First-principles data

At the optB88-vdW level, TaN [P63/mmc] (-3% biaxial strain in the (0001) plane) shows a wavenumber of the lowest-lying optical phonon at the Brillouin zone centre (negative if imaginary) of 151.2 cm⁻¹.

At the Stillinger-Weber (force field) level, ZnHgSeTe [R3m, #160] (remark: without LO-TO splitting) shows a highest optical phonon frequency at Γ of 306 cm⁻¹.

At the r2SCAN meta-GGA level, Ge₃Si₅C₄ [Pm, #6] ((100) biaxial strain, ε = +0.8%) shows a largest Si–ligand distance in the first coordination shell of 2.481 Å and a strain perpendicular to the (100) plane of -0.657 %.

According to GFN1-xTB (tight binding), SnGe₃ [P6₃mc, #186] has a wavenumber of the lowest-lying optical phonon at the Brillouin zone centre (negative if imaginary) of 26.89 cm⁻¹.

According to DFT (PBEsol), Re₃O₄ [R3̄m, #166] has an electronic density of states near the Fermi level (within about 0.4 eV) of 0.456 states/eV per atom.

According to DFT (PBEsol), HInO2 [Pmn21] (remark: without LO-TO splitting) has a highest optical phonon frequency at Γ of 1843 cm⁻¹.

According to PET-MAD-S 1.6 (machine-learned potential), Ag2SnSi [Pmn21] has a bulk modulus B_0 of 70 GPa.

At the DFT (PBE) level, Sn₃Sb [Pm, #6] (keeping the Bi₃Sb lattice) shows an electronic density of states near the Fermi level (within about 0.2 eV) of 0.678 states/eV per atom.